{"formula": "Cu2AlBO4", "sg": "I-4", "xc": "HSE06", "calculated min. direct gap [eV]": 2.33}
{"formula": "Rb2CoF4", "sg": "I4/mmm", "xc": "r2SCAN", "total magnetic moment per atom [Bohr magnetons per atom]": 0.00}